With harmonic transition-state theory on RPBE//rev-vdW-DF2, we obtain for the reaction Mo(CH2CHCH2)Cp(CO)2* → MoCp(CO)2* + CH2CHCH2* on Mo(110) (remark: it probably has a faster way to split; only an estimate, as no saddle converged) a base-10 logarithm of the forward reaction rate constant in s⁻¹ at 200 °C of 11.5, a base-10 logarithm of the forward reaction rate constant in s⁻¹ at 300 °C of 11.7, a base-10 logarithm of the forward reaction rate constant in s⁻¹ at 400 °C of 11.9, a log10(k_rev/s⁻¹) at 300 °C, per site at unit coverages of -2.0 and a log10 of the reaction probability per gas-surface collision at 300 °C of 0.0.
Calculations on an adlayer of atomic I on Si-terminated IrSi(011) (axes b < a < c) (1.57 nm² cell) with rev-vdW-DF2 yield a work function Φ at 5.1 nm⁻² of 5.05 eV, an average QTAIM (Bader) charge per adsorbate at 5.1 nm⁻² of -0.26 e, a work function Φ at 6.4 nm⁻² of 5.01 eV, an average QTAIM (Bader) charge per adsorbate at 6.4 nm⁻² of -0.25 e, a work function Φ at 7.6 nm⁻² of 4.92 eV and an average QTAIM (Bader) charge per adsorbate at 7.6 nm⁻² of -0.22 e.
Calculations on an O atom (bonded to 1 In and 3 Zn; 3.62 Å from the defect) at interstitial H (charge -1; as a hydroxyl; nearest metals Zn at 2.4 Å, Zn at 2.4 Å, Ga at 3.1 Å, In at 3.4 Å and Ga at 3.4 Å) in a-In–Ga–Zn–O with cation ratio In:Ga:Zn = 1:1:4 with HSE06 on r2SCAN geometries (remark: such values missed their lab check; a learned potential made the glass; metals trap two of the electrons, and in HSE06 such forms are almost never as stable as charge +1) yield an electric quadrupole coupling constant C_Q of the O-17 nucleus of -2.49 MHz.
With r2SCAN, we obtain for an O atom (bonded to 1 In, 1 Ga and 2 Zn; 3.17 Å from the defect) at an O vacancy holding one H (charge +1; as H on metal; the missing O was bonded to 1 In, 2 Ga and 1 Zn; nearest metals Zn at 1.9 Å, In at 2.0 Å, Ga at 2.4 Å, Ga at 2.9 Å and Ga at 3.2 Å) in a-In–Ga–Zn–O with cation ratio In:Ga:Zn = 1:2:1 (remark: such values missed their lab check; a learned potential made the glass; includes a lasting rearrangement of the glass) an electric quadrupole coupling constant C_Q of the O-17 nucleus of 2.49 MHz and an asymmetry parameter of the nuclear quadrupole interaction of 0.32.